We ran DFT (PBE) on Ta3Nb [Fm-3m, #225] and found that its bulk elastic modulus is 192 GPa.